DFT results

Calculations on B3P2Sb (P3m1) with DFT-HSE06 yield a formation energy of -0.07 eV/atom.